Calculated properties

the RPA on the volume (on PBEsol's orbitals) predicts that RbNaO (P4/nmm, no. 129) has a volume in the random-phase approximation of 17.83 Å³ per atom.
r2SCAN+DMFT at 600 K with a fixed double counting gives InRuO4 (P2/c, no. 13) (double counting: fixed, bands: r2scan, kelvin: 600) a share of the density of states projected onto magnetic ions at the poorer gap edge in dynamical mean-field theory (0 if there is no gap or a wide band sets it) of 0.00 %.
r²SCAN gives a (201) slab of HfNi4As2 (P42/mnm, no. 136) (NM calculation) a work function φ of 4.54 eV.
r2SCAN+U gives NiS3O9 (Cc, no. 9) a crystallographic density D_x of 2.75 g/cm³ and an E_compound − E_competing phases of 43 meV/atom.
r2SCANh gives Sc3AlO6 (R-3) a theoretical smallest direct band-gap energy E_g,dir of 6.02 eV, a crystallographic density D_x of 3.92 g/cm³ and an E_compound − E_competing phases of 0 meV/atom.
r²SCAN gives a (110) slab of Sr3Bi2O6 (I4/mmm, no. 139) an ionization potential (IP) of 3.84 eV.
diffusion Monte Carlo on cohesion (with LDA's fixed nodes) predicts that dilithium sulfide (Li2S) (P63/mmc, no. 194) has a diffusion Monte Carlo cohesive energy of 3.46 eV/atom. When Li2S (Fm-3m) is measured, the cohesive energy is 247.9 kcal/mol, or 3.583 eV per atom (experimental atomization energy per formula unit).
G0W0 with spin-orbit coupling gives InGeTe3 (R-3, no. 148) a theoretical E_g of 1.07 eV.
r2SCAN+rVV10 predicts that a (211) slab of ordered AlAs0.5P0.5 (I-42d, no. 122) has a surface formation energy of 1.28 J m⁻².
r²SCAN gives a (001) slab of ZrPd15In4 (P4/mmm, no. 123) a surface formation energy of 1.33 J m⁻².
r²SCAN gives V5Cr (P-3m1, no. 164) a cell volume per atom of 13.2 Å³ per atom.
r²SCAN predicts that a (110) slab of C15 HfW2 (Fd-3m, no. 227) has a surface formation energy of 3.33 J m⁻².
HSE06 gives SiSeS (P21/c, no. 14) a theoretical E_g of 3.51 eV.
r²SCAN gives Ti2ZnGa (P4/mmm, no. 123) an enthalpy of formation of -0.42 eV/atom.
r²SCAN gives the (311) surface of NdCdIn2 (P4/mmm) a surface formation energy of 0.96 J m⁻².
HSE06, with r2SCAN's spin-orbit correction predicts that double perovskite Cs2AgInF6 (Fm-3m) has a theoretical energy gap of the cell's light-absorbing material of 4.04 eV.
r²SCAN predicts that Fe8Al (I4/mmm) has an enthalpy of formation of -0.06 eV/atom.
r²SCAN predicts that a (20-1) slab of Sm2RhGe2 (C2/m, no. 12) has a surface formation energy of 0.89 J m⁻².
r2SCAN+rVV10 gives InGeSe3 (P-31m, no. 162) a theoretical E_g of 1.03 eV.
r²SCAN predicts that the (102) surface of Sc2Pt (Pnma) has a surface formation energy of 1.43 J m⁻².
r²SCAN predicts that a (102) slab of Cr3MnAl2 (P4mm, no. 99) has a surface formation energy of 1.92 J m⁻².
r²SCAN predicts that a (0001) slab of magnesium zirconium trioxide (MgZrO3) (R-3, no. 148) has a surface formation energy of 1.06 J m⁻².
HSE06 predicts that Ca3Tc2O7 (Cmc21, no. 36) has a theoretical smallest direct band-gap energy E_g,dir of 2.80 eV, a crystallographic density D_x of 4.83 g/cm³ and an E_compound − E_competing phases of 3 meV/atom.
r2SCAN+rVV10 gives Al8BiAs7 (F-43m) a net magnetization of 0.00 Bohr magnetons per atom.